Calculated properties

Crystal & Symmetry & System & Functional & Remark & Trap level E$_{t}$ − E$_{v}$ (-/2-) [eV] & Trap depth E$_{c}$ − E$_{t}$ (-/2-) [eV] \\
\hline
ordered Ga$_{0.875}$Al$_{0.125}$As & F$\bar{4}$3m, cubic & Au$_{Al}$, ordered phase of the alloy & DD-RSH-CAM & spin-orbit coupling matters here, and is left out; may be too deep; less sure for a partly filled d or f shell & 0.91 & 0.80 \\